{"formula": "cubic Gd3GaC", "sg": "Pm-3m, No. 221", "xc": "DFT-r2SCAN", "magnetic moment [Bohr magnetons per atom]": 4.2}
{"formula": "tetragonal Hf2VAu", "sg": "P4/mmm, No. 123", "xc": "PET-OMat-S (machine-learned potential)", "GH [GPa]": 36.67, "Young's modulus (Voigt–Reuss–Hill average) [GPa]": 100.3, "second-order elastic constant C11 [GPa]": 154.1, "second-order elastic constant C12 [GPa]": 111.4, "second-order elastic constant C13 [GPa]": 115.2, "second-order elastic constant C33 [GPa]": 143.0}
{"formula": "rhombohedral Ga7P3As2Sb2", "sg": "R3m, No. 160", "xc": "DFT-PBEsol", "min. optical phonon freq. at Γ (imag. as negative) [1/cm]": 31.85}
{"formula": "tetragonal ZrNi2Si2", "sg": "I4/mmm, No. 139", "case": "-2.25% (110) biaxial strain", "xc": "r²SCAN+rVV10", "calculated energy gap [eV]": 0.0}
{"formula": "hexagonal TaTi2AlB8", "sg": "P6/mmm, No. 191", "xc": "PET-OMAD-S (machine-learned potential)", "remark": "without LO-TO splitting", "ω_max(Γ) [1/cm]": 914}
{"formula": "SrLaAuSTe2", "sg": "Cmcm", "case": "+1.6% biaxial strain in the (001) plane, other dimensions held", "xc": "HISS", "calculated energy gap [eV]": 1.7}
{"formula": "monoclinic Sr6SSe3Te2", "sg": "C2/m, No. 12", "xc": "DFT-r2SCAN", "remark": "doubtful", "me* [m0]": 0.38}
{"formula": "scheelite HfGeO4", "case": "uniaxial [100] strain of -1.2%", "xc": "DFT-r2SCAN", "calculated energy gap [eV]": 5.0}